Formula, Symmetry, Functional, Result
rubidium lanthanum cerium telluride (Rb3La2CeTe6), C2/m, r2SCAN+rVV10 shifted to the HSE06 gap, refractive index in the long-wavelength limit 2.22; high-frequency dielectric constant ε_∞ 4.95; 589 nm refractive index 2.34; long-wavelength Δn 0.114; refractive-index anisotropy at 589 nm 0.148; photon energy hν at the 1 per micron onset of direct absorption 3.63 eV
intermetallic W3Ru3Ir2, Pmmm, r²SCAN, C44 270 GPa; C55 231 GPa; C66 225 GPa